With G0W0 from r2SCAN, before the exciton, we obtain for monoclinic ZrK$_{2}$Ge$_{2}$O$_{7}$ in C2/c a calculated QP gap E$_{g}$ (G₀W₀, no e–h interaction) of 6.87 eV.
With r2SCAN+U, we obtain for triclinic Fe$_{2}$LiO$_{3}$ in P$\bar{1}$ a maximum atomic magnetic moment μ$_{max}$ of 3.71 μ_B, a magnetization of 0.00 T, a magnitude of the spin polarization at the Fermi level of 0.0 % and a ferromagnetic stabilization energy relative to the lowest competing magnetic order of -73.4 meV per magnetic atom.
Calculations on tetragonal Sr$_{2}$CsCl$_{5}$ in I$\bar{4}$m2 with hybrid DFT (HSE06) yield a calculated direct band gap of 5.16 eV.
Calculations on La2CuPtO6 in P21/c with DFT (r2SCAN) yield a formation energy of -2.26 eV/atom.